hydroxylated bixbyite In2O3 (111) surface, bridging OH density 3.4 nm⁻², following replacement of 1.1 OH nm⁻² by Cl, 1.78 nm² surface cell by r2SCAN+rVV10 => highest occupied level of the slab's upper half (relative to vacuum) -6.47 eV, lowest unoccupied level of the slab's upper half (relative to vacuum) -4.66 eV
near-interfacial V_O in an amorphous Al2O3/SiO2 bilayer, both layers amorphous, 1.7 Å from interface 1 in a-SiO2, coordinated by 2 Si by HISS (remark: one site in one model; a metastable level in HSE06; not converged with the cell's size; the same calculation in HSE06 missed its lab check) => transition level above valence band of amorphous Al2O3 (+2/+1) 3.68 eV
CHOH/Rh(111) by optB88-vdW//rev-vdW-DF2 (remark: the same calculation in rev-vdW-DF2 missed its lab check) => formation energy (against CH4(g), H2O(g) and H2(g)) 1.21 eV
oxygen-vacancy–hydrogen complex near the interface of an amorphous Al2O3 film on amorphous InGa3Zn2O8, d_int = 1.2 Å (in a-Al2O3, from interface #1) by HSE06 (remark: one site in one model; includes a wider rearrangement of the stack; not checked against measurements) => binding energy (positive if bound) relative to a free H atom (charge +1 before and after) 3.39 eV
cassiterite (tin dioxide), Au_Sn, defect charge +1, concentration 1e20 cm⁻³, carrier-phonon scattering not included by r2SCAN + T-matrix and Boltzmann transport (remark: this method missed its lab check on dopants that give free carriers; the defect's scattering is probably a little low) => mean phonon-defect scattering rate (1.5 THz) 0.80 ns⁻¹, mean phonon-defect scattering rate (2 THz) 2.6 ns⁻¹, mean phonon-defect scattering rate (3 THz) 15 ns⁻¹, mean phonon-defect scattering rate (4 THz) 45 ns⁻¹, mean phonon-defect scattering rate (6 THz) 54 ns⁻¹, mean phonon-defect scattering rate (8 THz) 60 ns⁻¹
the reaction 3 Mo(PF3)6(g) + SiH3CH3(g) → Mo3Si(s) + 18 PF3(g) + H2(g) + CH4(g) by rev-vdW-DF2 (remark: this method missed its lab check, putting depositions too far uphill) => electronic reaction energy 7.48 eV, reaction free energy with each gas at 1 bar (200 °C) -6.12 eV, reaction free energy with each gas at 1 bar (300 °C) -8.68 eV, reaction free energy with each gas at 1 bar (400 °C) -11.20 eV
the reaction SiCl2F2* → SiClF2* + Cl* on Si-terminated CoSi2(111) by r2SCAN+rVV10//rev-vdW-DF2 (remark: the same calculation in rev-vdW-DF2 missed its lab check) => activation barrier from the adsorbed reactant 1.00 eV, energy of the transition state relative to the gas-phase reactant 0.65 eV
(0001) surface of β-Si3N4 bearing 6.0 NH2 and 6.0 NH per square nanometer, band of the antisymmetric N-C stretch of CH3 bonded to N (mixed with the skeletal bend at Si bonded to C and three N; 2 modes per cell) at the reacting site after the step N-H* + SiMe2(NMe2)2 → N-SiMe(NMe2)2* + CH4, cell area 1.5 nm² by rev-vdW-DF2 (remark: not checked against measurements; the product may have lower forms) => infrared intensity (per cell, field normal to the surface) 33 km/mol
3C-SiC (F-43m) with Al on 1.56% of the Si sites (7.6×10²⁰ cm⁻³), periodic array of neutral dopants, at the undoped r2SCAN lattice, no spin-orbit coupling by HSE06 on r2SCAN geometries (remark: not checked against measurements) => Fermi level below the valence band edge (undoped host with as many holes in rigid bands) 0.099 eV, density of states at the Fermi level (undoped host with as many holes in rigid bands) 1e+22 per eV per cm³
interstitial H in amorphous In-Ga-Zn oxide (In:Ga:Zn = 1:3:6), 154-atom sample no. 8 by HSE06 (remark: a learned potential made the glass; the activation energy is too high, to judge by measurements) => long-range migration barrier from the deepest site (charge +1) 1.28 eV
adsorbate-free Ru (0001) facet, Cl atom (bonded to Si; one of 4 alike) of intact adsorbed Si2Cl6, coverage = 0.99/nm2 by r2SCAN ΔSCF on r2SCAN+rVV10 geometries (remark: not checked against measurements; at best metastable, as a reacted form is lower; a charge-transfer final state, so the main line may lie higher) => core-level Cl 2p3/2 binding-energy shift (relative to Cl bonded to Si in gaseous Si2Cl6, after adding the adsorbate-free surface's work function) -0.91 eV, final-state (screening) part of the Cl 2p3/2 shift (relative to Cl bonded to Si in gaseous Si2Cl6, after adding the adsorbate-free surface's work function) -1.88 eV
thermal atomic layer deposition of TiSi2 on the Si-terminated (021) surface of C49-phase TiSi2 (lattice parameters a < c < b) using TiI4 followed by Si2H6, doses: 10 Pa for 2 s then 100 Pa for 10 s, with 5 s purges by a mean-field microkinetic model on rev-vdW-DF2 (worse than guessing on published processes) (remark: this model missed its lab check; some by-products' volatility is assumed; no growth of TiSi2; that may be false, as this functional puts deposition too far uphill; not yet steady) => net Si growth per cycle (100 °C) 0.00 atoms/nm², net Ti growth per cycle (100 °C) 0.00 atoms/nm²
gaseous BCl2(OMe)⁺, doublet, cation of: dichloro(methoxy)borane by ωB97X-D3(BJ) => zero-point energy 1.341 eV, lowest harmonic wavenumber 80 cm-1, highest harmonic wavenumber 3224 cm-1
the aqueous cleavage of the Ge-Ge bond of GeH(GeH3)2-GeH3 (a cluster model of germanium) by OH⁻, 3 further explicit waters, etchant at 1 mol/L, direct path with no adduct by ωB97M-V/C-PCM//B3LYP-D4 (remark: this method missed its lab check) => Gibbs energy of the reactant complex relative to the separated reactants (25 °C) 44.9 kJ/mol, Gibbs energy of the intermediate relative to the separated reactants (with the bond broken and a new group on the center, 25 °C) 84.1 kJ/mol, Gibbs energy of the second transition state relative to the separated reactants (H transfer, 25 °C) 106.5 kJ/mol, Gibbs energy of the product complex relative to the separated reactants (25 °C) 44.5 kJ/mol
amorphous In-Ga-Zn oxide (In:Ga:Zn = 3:1:1), O atom (bonded to 4 In; 3.76 Å from the defect) at an O vacancy holding one H (charge -1; as H on metal; the missing O was bonded to 3 In; nearest metals In at 1.8 Å, In at 2.0 Å, In at 2.5 Å, Zn at 2.6 Å and In at 3.6 Å) by r²SCAN (remark: not checked against measurements; a learned potential made the glass; metals trap two of the electrons, and in HSE06 such forms are almost never as stable as charge +1; without the cell's charged background, about 0.2 eV higher per unit of positive charge; with the core hole its sign may differ) => initial-state O 1s binding-energy shift (relative to its element's mean in the defect-free film) 0.30 eV, initial-state O 1s binding-energy shift (relative to the same atom without the defect) -0.20 eV
(2×1)-reconstructed Si0.5Ge0.5(100) surface with each dimer atom terminated by one fluorine atom, etch step (*Ge)2(*GeF)SiF + H(g) → (*Ge)(*GeF)SiHF + *Ge• (H• breaking the Si-Ge back bond, from the Si side), at a site with one Si that starts bonded to F at 1.59, Ge at 2.38, Ge at 2.38 and Ge at 2.46 Å, whose 2.38 Å bond breaks, 1.22 nm² cell by r2SCAN+rVV10 (remark: one random arrangement of the alloy) => change in the cell's outward dipole (with the products adsorbed, from the surface before the step) 0.12 e Å
Zn and Hf co-doped wurtzite AlN (4.17% and 4.17% of cation sites, respectively), single-domain, fully relaxed Al44Zn2Hf2N48 supercell, one special quasi-random structure by r2SCAN+rVV10 (remark: not checked against measurements) => piezoelectric constant e33 1.63 C/m², piezoelectric constant e31 -0.61 C/m², piezoelectric constant e15 -0.31 C/m², piezoelectric constant e31,f of a clamped film -1.14 C/m²
elementary step Al(acac)(N(CH3)2)2* → Al(N(CH3)2)2* + acac* over CoAl(110) with mixed Al/Co termination, acac: acetylacetonate by RPBE//rev-vdW-DF2 => energy of the transition state relative to the gas-phase reactant 1.00 eV
the gas-phase dissociative electron attachment e⁻ + MoCp(allyl)(CO) → MoCp(CO) + allyl⁻ by B2GP-PLYP-D3(BJ)//ωB97X-D3(BJ) (remark: not checked against measurements; a ground state's spin is unsure; spin-contaminated) => thermochemical threshold energy at 0 K 3.16 eV
silicon-I, Pt_Si, charge -1, spin 1/2, about C1 symmetry, nucleus: Si with 1 Pt at 2.34 Å and 3 Si at 2.34 to 2.38 Å, 2.34 Å from the atom with the most spin by HSE06 (remark: not the lowest state that a search found; the ground state is unsure; rough, as it's sensitive to the k-mesh; the isotropic part lacks core polarization) => principal ²⁹Si hyperfine value (smallest in size) -107 MHz, principal ²⁹Si hyperfine value (middle in size) -108 MHz, principal ²⁹Si hyperfine value (largest in size) -164 MHz
isolated neutral Li–Cl atom pair, lithium projectile, chlorine target at rest, energies in the laboratory system, classical scattering by the repulsive branch of the lowest state identified by scalar-relativistic r2SCAN (remark: not checked against measurements) => nuclear stopping cross section (at 120 eV) 48.9 eV Å², nuclear stopping cross section (at 359 eV) 68.1 eV Å², nuclear stopping cross section (at 1196 eV) 85.0 eV Å², nuclear stopping cross section (at 3587 eV) 80.1 eV Å²
adsorbate-free Mo (110) facet, O atom (in ClMoO2; bonded to Mo, and to 3 Mo of the surface; one of 2 alike) of reacted MoO2Cl2 (split into ClMo (on Mo), 2 × O (on Mo) and Cl (on Mo)), coverage = 0.89/nm2 by PBEsol ΔSCF on r2SCAN+rVV10 geometries (remark: its lab check passed, but had no case like this; other products may be lower) => core-level O 1s binding energy (from the Fermi level, calibrated to one measured line) 530.83 eV
TiN(111), with a full layer of O in the places of the next N, and H on one O in three, HfCl4 adsorbed, 0.93 nm² cell by transition-state theory on rev-vdW-DF2//r2SCAN+rVV10 (remark: not checked against measurements; includes a surface proton's move) => Arrhenius activation energy of molecular desorption (250 °C) 1.09 eV, log10 of the rate constant of molecular desorption in s⁻¹ (150 °C) 5.1, log10 of the rate constant of molecular desorption in s⁻¹ (250 °C) 7.6, log10 of the rate constant of molecular desorption in s⁻¹ (350 °C) 9.2, log10 of the rate constant of molecular desorption in s⁻¹ (450 °C) 10.4
gaseous RuO(C6H6) by ωB97X-D3(BJ) => dipole moment 5.50 D